| Compound | Symmetry | Method | Result |
|---|---|---|---|
| VO | Pmmn, orthorhombic | harmonic phonons in HSE06 (as a correction to r2SCAN's, with PBEsol+U's Born charges) | mean phonon wavenumber at the HSE06 level 350 cm⁻¹; HSE06 zero-point energy 65.1 meV atom⁻¹; HSE06 frequency of the lowest cell-doubling zone-boundary mode (imaginary modes shown as negative) 137 cm⁻¹; upper limit of the phonon spectrum calculated with HSE06 621 cm⁻¹; HSE06 rms displacement of V along one axis at 0 K 0.038 Å; HSE06 mean force constant of V 227 N/m |
| zircon-type VScO4 | I41/amd, tetragonal | harmonic phonons in HSE06 (as a correction to r2SCAN's) | mean phonon wavenumber at the HSE06 level 405 cm⁻¹; HSE06 zero-point energy 75.3 meV atom⁻¹; HSE06 frequency of the lowest cell-doubling zone-boundary mode (imaginary modes shown as negative) 78 cm⁻¹; upper limit of the phonon spectrum calculated with HSE06 1005 cm⁻¹; HSE06 mean force constant of O 258 N/m; phonon band centre ω_av of O at the HSE06 level 440 cm⁻¹ |
| SnBe2SiAs4 | I-4, tetragonal | harmonic phonons in HSE06 (as a correction to r2SCAN's) | mean phonon wavenumber at the HSE06 level 274 cm⁻¹; HSE06 zero-point energy 50.9 meV atom⁻¹; HSE06 frequency of the lowest cell-doubling zone-boundary mode (imaginary modes shown as negative) 69 cm⁻¹; upper limit of the phonon spectrum calculated with HSE06 568 cm⁻¹; HSE06 rms displacement of Sn along one axis at 0 K 0.0361 Å; HSE06 mean force constant of Sn 199 N/m |
| Sr6YRhB6O18 | R-3, rhombohedral | harmonic phonons in HSE06 (as a correction to r2SCAN's) | mean phonon wavenumber at the HSE06 level 479 cm⁻¹; HSE06 zero-point energy 89.0 meV atom⁻¹; HSE06 frequency of the lowest cell-doubling zone-boundary mode (imaginary modes shown as negative) 64 cm⁻¹; upper limit of the phonon spectrum calculated with HSE06 1368 cm⁻¹; HSE06 rms displacement of Sr along one axis at 0 K 0.0411 Å; HSE06 mean force constant of Sr 109.1 N/m |